Simulation summary

1. amorphous InGaZnO₄ quenched at 270 K/ps, O atom (of a hydroxyl; neighbours Zn at 2.05 Å (which has 4 O), Ga at 2.06 Å (5 O), In at 2.59 Å (6 O); H at 0.976 Å; 0.98 Å from the defect) at interstitial H (charge +1; as a hydroxyl; nearest metals Ga at 2.4 Å, Zn at 2.5 Å, Zn at 2.6 Å, In at 2.9 Å and Zn at 2.9 Å): r2SCAN (remark: such values missed their lab check; a learned potential made the glass; includes a lasting rearrangement of the glass) C_Q(¹⁷O) -5.14 MHz, asymmetry parameter η of the electric field gradient tensor 0.68
2. a-In–Ga–Zn–O with cation ratio In:Ga:Zn = 4:1:1, O atom (bonded to 2 In and 1 Ga; 2.82 Å from the defect) at interstitial H (charge -1; as a hydroxyl; nearest metals In at 2.4 Å, In at 2.4 Å, In at 2.5 Å, In at 2.9 Å and Ga at 3.0 Å): r2SCAN (remark: such values missed their lab check; a learned potential made the glass; metals trap two of the electrons, and in HSE06 such forms are almost never as stable as charge +1; includes a lasting rearrangement of the glass) C_Q(¹⁷O) 5.41 MHz, asymmetry parameter η of the electric field gradient tensor 0.15
3. amorphous In-Ga oxide (In:Ga = 1:1), O atom (bonded to 2 In and 1 Ga; 2.91 Å from the defect) at an O vacancy holding two H (charge 0; as two H on metals; the missing O was bonded to 1 In and 2 Ga; nearest metals Ga at 1.9 Å, Ga at 2.0 Å, In at 2.2 Å, In at 3.5 Å and Ga at 3.7 Å): HSE06 on r2SCAN geometries (remark: such values missed their lab check; a learned potential made the glass) C_Q(¹⁷O) 4.01 MHz
4. amorphous In-Ga-Zn oxide (In:Ga:Zn = 1:3:2), O atom (bonded to 1 In, 1 Ga and 1 Zn at 1.81 to 2.11 Å) (the higher in coupling of 2 such), defect-free, quenched sample 7: HSE06 on r2SCAN geometries (remark: such values missed their lab check; a learned potential made the glass) C_Q(¹⁷O) 6.18 MHz
5. a-In–Ga–Zn–O with cation ratio In:Ga:Zn = 2:1:1, O atom (bonded to 3 In and 1 Ga; 2.73 Å from the defect) at an O vacancy (charge 0; the missing O was bonded to 1 In and 2 Ga; nearest metals Ga at 1.6 Å, Ga at 1.6 Å, In at 2.1 Å, Zn at 3.2 Å and In at 3.2 Å): HSE06 on r2SCAN geometries (remark: such values missed their lab check; a learned potential made the glass) C_Q(¹⁷O) -3.47 MHz
6. amorphous ternary oxide containing indium and gallium in a mole ratio of 3 to 1, O atom (bonded to 4 In; 3.37 Å from the defect) at interstitial H (charge -1; as a hydroxyl; nearest metals Ga at 2.5 Å, Ga at 2.5 Å, In at 2.5 Å, In at 2.6 Å and In at 2.7 Å): LAK on r2SCAN geometries (remark: such values missed their lab check; a learned potential made the glass; metals trap two of the electrons, and in HSE06 such forms are almost never as stable as charge +1) C_Q(¹⁷O) -1.62 MHz
7. amorphous ternary oxide containing indium and zinc in a mole ratio of 5 to 1, O atom (bonded to 4 In; 3.35 Å from the defect) at an O vacancy holding two H (charge 0; as two H on metals; the missing O was bonded to 3 In; nearest metals In at 2.0 Å, In at 2.1 Å, In at 2.3 Å, In at 2.8 Å and In at 3.3 Å): HSE06 on r2SCAN geometries (remark: such values missed their lab check; a learned potential made the glass; the sign means little, as η is near 1) C_Q(¹⁷O) 3.11 MHz
8. amorphous ternary oxide containing gallium and zinc in a mole ratio of 2 to 1, O atom (neighbours Ga at 1.86 Å (which has 4 O), Zn at 1.95 Å (5 O), Ga at 2.03 Å (4 O), Ga at 2.09 Å (5 O); 3.92 Å from the defect) at an O vacancy holding two H (charge 0; as two H on metals; the missing O was bonded to 3 Ga; nearest metals Ga at 1.9 Å, Ga at 2.0 Å, Ga at 2.4 Å, Ga at 3.3 Å and Ga at 3.4 Å): LAK on r2SCAN geometries (remark: such values missed their lab check; a learned potential made the glass; the sign means little, as η is near 1) C_Q(¹⁷O) -2.02 MHz, asymmetry parameter η of the electric field gradient tensor 0.91